Computed values

- extra Au atom in amorphous fluorosilicate glass (SiOF) with 7% F, charge -1, mean over cells' lowest sites: r²SCAN (remark: this method missed its lab check; the glass is a bond-switching model) distance from Au to its nearest atom 2.35 Å